formula & space group & system & method & result \\
\hline
Sc₂Ru₂AsP & P6̄ & - & r²SCAN+rVV10 & density of electronic states g(E) within roughly 0.4 eV on either side of the Fermi level 0.346 states/eV per atom \\
ordered Ta₀.₅Nb₀.₅Cr₂ & F4̄3m & under biaxial strain of +2% in the (001) plane & PBEsol & average volume per atom 13.6 Å³/atom \\
ordered Sc₀.₇₅In₀.₂₅N & Cmmm & - & HSE06 & calculated bandgap energy 1.86 eV \\
BiSb3SeTe5 & Cm & -3% biaxial strain in the (001) plane & r²SCAN+D3(BJ) & average volume per atom 31.3 Å³/atom \\